With r2SCAN+U, we obtain for PbCu2O4 (I41/a) a maximum atomic magnetic moment μ_max of 0.63 μB, a magnetic polarization J of 0.00 T and a FM stabilisation energy against the most favourable competing order of -5.1 meV per magnetic atom.
With r2SCAN, we obtain for KCu2Cl4F (P21/m) a density ρ of 3.18 g/cm³, an E_hull (compound itself excluded from the hull) of 39 meV/atom and a cohesive energy Ec of 3.15 eV/atom.
Calculations on Ca2La7Ni3N9 (C2/m) with r2SCAN yield an E_form of -1.22 eV/atom.
With r2SCAN, we obtain for a (201) slab of Mn3IrAl (P212121) a specific surface energy of 2.01 J/m2.
In the lab, Mg3SiO4F2 (Pnma) shows a density of 3.194 g/cm³ (fluor-norbergite, X-ray density). With r2SCAN, we obtain for norbergite (Mg3SiO4F2) a density ρ of 3.21 g/cm³, an E_hull (compound itself excluded from the hull) of -5 meV/atom and a cohesive energy Ec of 5.61 eV/atom.
When NiF2 (P42/mnm) is measured, the formation enthalpy is -651.4 kJ/mol, or -2.25 eV/atom (298 K). Calculations on nickel fluoride (NiF2) (Pbcn) with r2SCAN+U yield an E_form of -2.30 eV/atom.
With r2SCAN, we obtain for EuPtTiTe5 (P21/m) an E_form of -0.84 eV/atom.
Calculations on Ca2SnSiTe6 (Pnma) with r2SCAN yield a computed band gap of 0.23 eV.
Calculations on PdGa2O5 (R-3m) with r2SCAN yield an atomic volume of 11.3 Å^3/atom.
With r2SCAN+U, we obtain for Li3CuMn8O16 (Pmm2) an atomic volume of 10.2 Å^3/atom.
With r2SCAN, we obtain for FeNi2Ge2As (Pnma) a FM stabilisation energy against the most favourable competing order of -65 meV per magnetic atom.
With HSE06, we obtain for AlPS4 (I222) a computed minimum direct band gap of 3.75 eV.
With r2SCAN, we obtain for Mo4C (Pmn21) an atomic volume of 13.8 Å^3/atom.
Calculations on NiCoSnO5 (Cc) with r2SCAN+U+rVV10 (remark: the magnetic order is undecided) yield a maximum atomic magnetic moment μ_max of 2.83 μB, a magnetic polarization J of 0.00 T and a FM stabilisation energy against the most favourable competing order of -32 meV per magnetic atom.
With r2SCAN, we obtain for Hf2Nb2Mn6GaAl (P3m1) a maximum atomic magnetic moment μ_max of 3.05 μB, a magnetic polarization J of 0.01 T, a magnitude of the spin polarisation P at the Fermi energy of 1 % and a FM stabilisation energy against the most favourable competing order of -136 meV per magnetic atom.
Calculations on Cu4Fe2O5 (Pc) with r2SCANh yield a magnetic moment per atom of 0.00 μB/atom.
With r2SCAN+U, we obtain for FeSc3O6 (Pna21) an atomic volume of 12.0 Å^3/atom.
With r2SCAN, we obtain for PtGe3 (Cmce) a density ρ of 9.81 g/cm³, an E_hull (compound itself excluded from the hull) of 185 meV/atom, a cohesive energy Ec of 4.40 eV/atom and a density of states at the Fermi level of 0.34 per eV per atom.
Calculations on Ti4CrMnAl2 (P-4m2) with r2SCAN yield an E_form of -0.32 eV/atom.
Experimentally, FeF3 (R-3c) has a saturation magnetisation of 0.004 T (300 K). Experimentally, FeF3 (pyrochlore, Fd-3m) has an ordered moment of 3.32 μB (for Fe, neutron diffraction). Calculations on iron(III) fluoride (FeF3) (P21/m) with r2SCAN+U yield a maximum atomic magnetic moment μ_max of 4.09 μB, a magnetic polarization J of 0.00 T and a FM stabilisation energy against the most favourable competing order of -120 meV per magnetic atom.
With r2SCAN+rVV10, we obtain for AuSbS3 (Pmmm) an atomic volume of 23.6 Å^3/atom.
With r2SCAN, we obtain for SrCaSc2O5 (C2/m) an atomic volume of 12.9 Å^3/atom.
With the RPA on formation and cohesion (on r2SCAN's orbitals), we obtain for titanium arsenide (TiAs) (P63/mmc) a cohesive energy in the random-phase approximation of 4.66 eV/atom.
With r2SCAN+rVV10, we obtain for a (10-10) slab of V2MnCo3 (P-3m1) a specific surface energy of 3.18 J/m2.
Calculations on YCuO3 (Pnma) with r2SCAN+U (remark: not an altermagnet) yield a maximum spin polarization of the current over all directions of 0.00 %, a maximum altermagnetic spin splitting of 0.00 eV and an average AM spin splitting of 0.000 eV.
Calculations on TeClF3 (P41) with diffusion Monte Carlo on cohesion (with LDA's fixed nodes) yield a diffusion Monte Carlo cohesive energy of 2.74 eV/atom.
With r2SCAN, we obtain for HfV2Co (R3m) (no spin) an E_form of -0.10 eV/atom.
Calculations on LiMgCo2Mn4S8 (P-42m) with r2SCAN yield a density ρ of 3.19 g/cm³, an E_hull (compound itself excluded from the hull) of 50 meV/atom, a cohesive energy Ec of 4.08 eV/atom and a density of states at the Fermi level of 0.40 per eV per atom.
Experimentally, YVO4 (I41/amd) has a Young's modulus of 133 GPa. Calculations on YVO4 (I41/amd) with r2SCAN yield a shear modulus μ of 53 GPa and a modulus of elasticity in tension of 141 GPa.
With r2SCAN+rVV10, we obtain for AgPtSe2 (P2/m) a density ρ of 9.45 g/cm³, an E_hull (compound itself excluded from the hull) of 49 meV/atom, a cohesive energy Ec of 3.96 eV/atom and a density of states at the Fermi level of 0.27 per eV per atom.
Calculations on CuNiF8 (Imm2) with HSE06 yield a computed band gap of 1.23 eV.
Calculations on Cu3GeSi2O9 (Pmma) (double counting: following, bands: r2scan, kelvin: 600) with r2SCAN+DMFT at 600 K, paramagnetic yield a largest screened local moment along one axis from paramagnetic DMFT of 0.87 μB and a maximum DMFT instantaneous local moment √⟨m_z²⟩ of 0.94 μB.